First-principles data

* monoclinic Sc₃Al₃PNO₆ (Cm): r2SCAN meta-GGA avg. distance from N to its 4 NNs 2.017 angstrom, avg. distance from P to its 4 NNs 2.389 angstrom
* monoclinic InGa₃N₄ (Pm): r2SCAN meta-GGA avg. distance from N to its 4 NNs 2.005 angstrom